First-principles data

formula; symmetry; system; functional; distance from the Co atom to its nearest neighbour, N (charge 0) [Å]; displacement of the Co atom from the lattice site (charge 0) [Å]
Al7 N8 Sc1; Cm; Co substituting for Sc (Co_Sc), atomically ordered alloy; DFT-r2SCAN; 1.93; 0.05